the aqueous reaction H3PO4 + Si(OH)2(OSiH3)2 → H2O + Si(OH)(OSiH3)2(OP(O)(OH)2), undissociated molecules at 1 mol/L in pure water, no explicit solvent | ωB97M-V/C-PCM//B3LYP-D4 (remark: checked against only a few measurements) | Gibbs free energy change for the reaction at 25 °C: 8.0 kJ mol⁻¹
transformation of Ti(OH)3(OTi(OH)3) into Ti(OH)3(OOH) and Ti(OH)4 by reaction with H2O2 under aqueous conditions, undissociated species, c = 1 mol/L, pure H2O as implicit solvent only | ωB97M-V/SMD//B3LYP-D4 (remark: checked against only a few measurements) | Gibbs free energy change for the reaction at 25 °C: 9.8 kJ mol⁻¹ | ΔE_elec of reaction: 22.6 kJ mol⁻¹
aqueous reaction HF + H13FSi9 (SMILES F[Si]12[SiH2][SiH]3[SiH2][SiH]([SiH2][SiH]1[SiH2]3)[SiH2]2) → H14F2Si9 (SMILES F[Si]1(F)[SiH2][SiH]2[SiH2][SiH]([SiH3])[SiH2][SiH]1[SiH2]2), undissociated species, c = 1 mol/L, pure H2O as implicit solvent only | ωB97M-V/C-PCM//B3LYP-D4 (remark: checked against only a few measurements) | Gibbs free energy change for the reaction at 25 °C: -106.4 kJ mol⁻¹
exchange reaction Hf(OH)3(OHfF(OH)2) + H3PO4 → P(O)(OH)2(OHfF(OH)2) + Hf(OH)4 in aqueous medium, undissociated species, c = 1 mol/L, pure H2O as implicit solvent only | DLPNO-CCSD(T)/CBS//B3LYP-D4 plus ωB97M-V/SMD solvation (remark: checked against only a few measurements) | Gibbs free energy change for the reaction at 25 °C: -8.9 kJ mol⁻¹
transformation of Sn(OH)2(CH3)(OSn(OH)2(CH3)) into SnF(OH)2(CH3) and Sn(OH)3(CH3) by reaction with HF under aqueous conditions, undissociated species, c = 1 mol/L, pure H2O as implicit solvent only | PBE0-D3(BJ)/SMD//B3LYP-D4 (remark: checked against only a few measurements; the continuum hydrates HF too weakly) | Gibbs free energy change for the reaction at 25 °C: -45.8 kJ mol⁻¹
conversion of HF and Si(OH)3(CH2NH2) to CH3(NH2) and SiF(OH)3 in an aqueous medium, undissociated species, c = 1 mol/L, pure H2O as implicit solvent only | r2SCAN-D4/SMD//B3LYP-D4 (remark: checked against only a few measurements; the continuum hydrates HF too weakly) | Gibbs free energy change for the reaction at 25 °C: -158.9 kJ mol⁻¹
the aqueous reaction SiF2(SiH3)2 + H2O → SiF2(OH)(SiH3) + SiH4, undissociated molecules at 1 mol/L in pure water, no explicit solvent | LC-ωPBE-D3(BJ)/SMD//B3LYP-D4 (remark: checked against only a few measurements) | Gibbs free energy change for the reaction at 25 °C: -120.1 kJ mol⁻¹
exchange reaction As(OH)2(OAs(OH)2) + H3PO4 → P(O)(OH)2(OAs(OH)2) + As(OH)3 in aqueous medium, undissociated species, c = 1 mol/L, pure H2O as implicit solvent only | ωB97M-V/C-PCM//B3LYP-D4 (remark: checked against only a few measurements) | Gibbs free energy change for the reaction at 25 °C: -3.0 kJ mol⁻¹
transformation of Ge(OH)3(OGe(OH)3) into Ge(OH)3(NH2) and Ge(OH)4 by reaction with NH3 under aqueous conditions, undissociated species, c = 1 mol/L, pure H2O as implicit solvent only | ωB97M-V/C-PCM//B3LYP-D4 (remark: checked against only a few measurements) | Gibbs free energy change for the reaction at 25 °C: 22.8 kJ mol⁻¹
conversion of CH3C(O)OOH and SiF(OH)(SiH3)2 to CH3COOH and SiF(OH)(SiH3)(OSiH3) in an aqueous medium, undissociated species, c = 1 mol/L, pure H2O as implicit solvent only | DLPNO-CCSD(T)/CBS//B3LYP-D4 plus ωB97M-V/SMD solvation (remark: checked against only a few measurements) | Gibbs free energy change for the reaction at 25 °C: -558.5 kJ mol⁻¹
conversion of HF and GeF(OH)2(OSiH3) to SiH3(OH) and GeF2(OH)2 in an aqueous medium, undissociated species, c = 1 mol/L, pure H2O as implicit solvent only | LC-ωPBE-D3(BJ)/SMD//B3LYP-D4 (remark: checked against only a few measurements; the continuum hydrates HF too weakly) | Gibbs free energy change for the reaction at 25 °C: -15.0 kJ mol⁻¹
the aqueous reaction H2O2 + In(OH)2(NHIn(OH)2(H2O))(H2O) → In(OH)2(OOH)(H2O) + In(OH)2(NH2)(H2O), undissociated molecules at 1 mol/L in pure water, no explicit solvent | ωB97M-V/SMD//B3LYP-D4 (remark: checked against only a few measurements) | Gibbs free energy change for the reaction at 25 °C: 7.1 kJ mol⁻¹ | ΔE_elec of reaction: 25.8 kJ mol⁻¹
conversion of HF and Si(OH)(NH2)2(OSiH3) to SiF(OH)(NH2)2 and SiH3(OH) in an aqueous medium, undissociated species, c = 1 mol/L, pure H2O as implicit solvent only | r2SCAN-D4/SMD//B3LYP-D4 (remark: checked against only a few measurements; the continuum hydrates HF too weakly) | Gibbs free energy change for the reaction at 25 °C: -38.9 kJ mol⁻¹
the aqueous reaction Si(OH)3(N(CH3)2) + H3PO4 → CH3(NHCH3) + Si(OH)3(OP(O)(OH)2), undissociated molecules at 1 mol/L in pure water, no explicit solvent | LC-ωPBE-D3(BJ)/SMD//B3LYP-D4 (remark: checked against only a few measurements) | Gibbs free energy change for the reaction at 25 °C: -53.1 kJ mol⁻¹
conversion of Si(OH)(NH2)2(NHSiH3) and H2O to SiH3(NH2) and Si(OH)2(NH2)2 in an aqueous medium, undissociated species, c = 1 mol/L, pure H2O as implicit solvent only | PBE0-D3(BJ)/SMD//B3LYP-D4 (remark: checked against only a few measurements) | Gibbs free energy change for the reaction at 25 °C: -37.1 kJ mol⁻¹
the aqueous reaction SiF(CH3)2(OSiH3) + HF → SiF2(CH3)2 + SiH3(OH), undissociated molecules at 1 mol/L in pure water, no explicit solvent | PBE0-D3(BJ)/SMD//B3LYP-D4 (remark: checked against only a few measurements; the continuum hydrates HF too weakly) | Gibbs free energy change for the reaction at 25 °C: -29.9 kJ mol⁻¹
the aqueous reaction H2O + [SiH2(OH)(BH3)]⁻ → SiH2(OH)2 + [BH4]⁻, undissociated molecules at 1 mol/L in pure water, no explicit solvent | LC-ωPBE-D3(BJ)/SMD//B3LYP-D4 (remark: checked against only a few measurements) | Gibbs free energy change for the reaction at 25 °C: -93.5 kJ mol⁻¹
SiF4 + H3PO4 reaction leading to HF + SiF3(OP(O)(OH)2) in an aqueous medium, undissociated species, c = 1 mol/L, pure H2O as implicit solvent only | DLPNO-CCSD(T)/CBS//B3LYP-D4 plus ωB97M-V/SMD solvation (remark: checked against only a few measurements; the continuum hydrates HF too weakly) | Gibbs free energy change for the reaction at 25 °C: 36.9 kJ mol⁻¹
the aqueous reaction SiF3(N(SiH3)2) + H3PO4 → SiF3(OP(O)(OH)2) + SiH3(NHSiH3), undissociated molecules at 1 mol/L in pure water, no explicit solvent | DLPNO-CCSD(T)/CBS//B3LYP-D4 plus ωB97M-V/SMD solvation (remark: checked against only a few measurements) | Gibbs free energy change for the reaction at 25 °C: -16.5 kJ mol⁻¹
the aqueous reaction H3PO4 + Ti(OH)3(OTi(OH)3) → Ti(OH)3(OP(O)(OH)2) + Ti(OH)4, undissociated molecules at 1 mol/L in pure water, no explicit solvent | ωB97M-V/C-PCM//B3LYP-D4 (remark: checked against only a few measurements) | Gibbs free energy change for the reaction at 25 °C: 4.9 kJ mol⁻¹
the aqueous reaction HOOCCOOH + Ta(O)(OH)2(OTa(O)(OH)2) → Ta(O)(OH)2(OC(O)(C(O)(OH))) + Ta(O)(OH)3, undissociated molecules at 1 mol/L in pure water, no explicit solvent | DLPNO-CCSD(T)/CBS//B3LYP-D4 plus ωB97M-V/SMD solvation (remark: checked against only a few measurements) | Gibbs free energy change for the reaction at 25 °C: 22.3 kJ mol⁻¹
transformation of Sn(OH)3(OSn(OH)3) into Sn(OH)3(ONH2) and Sn(OH)4 by reaction with NH2OH under aqueous conditions, undissociated species, c = 1 mol/L, pure H2O as implicit solvent only | PBE0-D3(BJ)/SMD//B3LYP-D4 (remark: checked against only a few measurements) | Gibbs free energy change for the reaction at 25 °C: 8.1 kJ mol⁻¹
conversion of H2O2 and Ge(OH)3(SnH3) to H2O and Ge(OH)3(OSnH3) in an aqueous medium, undissociated species, c = 1 mol/L, pure H2O as implicit solvent only | r2SCAN-D4/SMD//B3LYP-D4 (remark: checked against only a few measurements) | Gibbs free energy change for the reaction at 25 °C: -350.5 kJ mol⁻¹
reaction H2O2 + [Ga(OH)3(NH2)]⁻ → NH3 + [Ga(OH)3(OOH)]⁻ in aqueous solution, undissociated species, c = 1 mol/L, pure H2O as implicit solvent only | PBE0-D3(BJ)/SMD//B3LYP-D4 (remark: checked against only a few measurements) | Gibbs free energy change for the reaction at 25 °C: -44.6 kJ mol⁻¹
the aqueous reaction HF + Ge(OH)(GeH3)(SiH3)2 → GeF(OH)(GeH3)(SiH3) + SiH4, undissociated molecules at 1 mol/L in pure water, no explicit solvent | LC-ωPBE-D3(BJ)/SMD//B3LYP-D4 (remark: checked against only a few measurements; the continuum hydrates HF too weakly) | Gibbs free energy change for the reaction at 25 °C: -49.4 kJ mol⁻¹
conversion of HCl and Si(OH)2(OSiH3)2 to SiH3(OH) and SiCl(OH)2(OSiH3) in an aqueous medium, undissociated species, c = 1 mol/L, pure H2O as implicit solvent only | ωB97M-V/SMD//B3LYP-D4 (remark: checked against only a few measurements) | Gibbs free energy change for the reaction at 25 °C: 17.8 kJ mol⁻¹ | ΔE_elec of reaction: 16.7 kJ mol⁻¹
conversion of CH3C(O)OOH and Si(OH)3(SiH2OH) to CH3COOH and Si(OH)3(OSiH2OH) in an aqueous medium, undissociated species, c = 1 mol/L, pure H2O as implicit solvent only | LC-ωPBE-D3(BJ)/SMD//B3LYP-D4 (remark: checked against only a few measurements) | Gibbs free energy change for the reaction at 25 °C: -574.6 kJ mol⁻¹
the aqueous reaction HCl + Sn(OH)3(OSn(OH)3) → SnCl(OH)3 + Sn(OH)4, undissociated molecules at 1 mol/L in pure water, no explicit solvent | r2SCAN-D4/SMD//B3LYP-D4 (remark: checked against only a few measurements) | Gibbs free energy change for the reaction at 25 °C: -65.9 kJ mol⁻¹
conversion of HF and Ge(OH)3(OSiH3) to SiH3(OH) and GeF(OH)3 in an aqueous medium, undissociated species, c = 1 mol/L, pure H2O as implicit solvent only | LC-ωPBE-D3(BJ)/SMD//B3LYP-D4 (remark: checked against only a few measurements; the continuum hydrates HF too weakly) | Gibbs free energy change for the reaction at 25 °C: -19.8 kJ mol⁻¹
conversion of Cl2 and Ge(OH)2(GeH3)2 to GeH3Cl and GeCl(OH)2(GeH3) in an aqueous medium, undissociated species, c = 1 mol/L, pure H2O as implicit solvent only | DLPNO-CCSD(T)/CBS//B3LYP-D4 plus ωB97M-V/SMD solvation (remark: checked against only a few measurements) | Gibbs free energy change for the reaction at 25 °C: -315.8 kJ mol⁻¹
conversion of CH3C(O)OOH and SiH(OH)2(SiH3) to CH3COOH and Si(OH)3(SiH3) in an aqueous medium, undissociated species, c = 1 mol/L, pure H2O as implicit solvent only | ωB97M-V/SMD//B3LYP-D4 (remark: checked against only a few measurements) | Gibbs free energy change for the reaction at 25 °C: -452.0 kJ mol⁻¹ | ΔE_elec of reaction: -461.5 kJ mol⁻¹
H3PO4 + Si(OH)(OSiH3)2(NHSiH3) reaction leading to SiH3(NH2) + Si(OH)(OSiH3)2(OP(O)(OH)2) in an aqueous medium, undissociated species, c = 1 mol/L, pure H2O as implicit solvent only | PBE0-D3(BJ)/SMD//B3LYP-D4 (remark: checked against only a few measurements) | Gibbs free energy change for the reaction at 25 °C: -29.2 kJ mol⁻¹